We ran r2SCAN+rVV10 on NiCu3 (I4/mmm) and found that its computed bandgap energy is 0.00 eV. In the lab, Cu0.75Ni0.25 (alloy, Fm-3m) shows a band gap of 0 eV (metallic, no gap). We ran DFT-HSE06 on Al3GaZn2O8 (#166) (-1.2% biaxial strain in the (0001) plane) and found that its computed lowest direct bandgap is 5.628 eV. We ran DFT-r2SCAN on CsYO2 (R-3m) and found that its enthalpy of formation is -2.94 eV per atom. When ZnMg4S5 (#166) is calculated with DFT-PBEsol, the elastic Debye temperature θD is 518.3 K. When RbCsTe (#129) (+1.5% biaxial strain in the (001) plane) is calculated with DFT-PBEsol, the static εr is 6.3. When SnGaZn2Ba (#107) is calculated with DFT-PBEsol, the single-crystal elastic constant C33 is 83.33 GPa, the single-crystal elastic constant C44 is 28.32 GPa, the polarization-averaged intraband plasma energy is 4.685 eV, the ab-plane unscreened plasma frequency is 4.803 eV, the Drude ħω_p (c-axis component) is 4.438 eV and the direction-averaged ρλ is 17.76 10⁻¹⁶ Ω m². We ran DFT-PBEsol on TiBaLi2O4 (#121) (+0.75% uniaxial strain along [001]) and found that its static εr is 11.4. When AuV (#129) (on the lattice of TiAu) is calculated with HISS (remark: doubtful: the cell isn't fully relaxed), the DOS within ~0.2 eV of EF is 0.338 states/eV per atom, the spin polarization P close to the Fermi level is 35.31 % and the largest atomic spin magnetic moment is 2.440 μ_B. We ran DFT-PBEsol on CdMgS2 (#122) and found that its B0 is 59 GPa. When AlGaTeS (#156) is calculated with rev-vdW-DF2, the enthalpy of formation is -0.61 eV per atom. When ZnMgSi (#216) is calculated with DFT-r2SCAN (remark: without LO-TO splitting), the ω_max(Γ) is 253 cm^-1. We ran DFT-r2SCAN on TiNbMo4 (F-43m) and found that its minimum optical phonon frequency ω_min at the Γ point (imaginary modes negative) is 155.1 cm^-1.